First-principles data

Within PBE+U, Mn4MoBa5O15 [No. 65] is found to have a lattice parameter a of 5.759 angstrom, a unit-cell parameter b of 28.99 angstrom and a c lattice constant of 3.982 angstrom.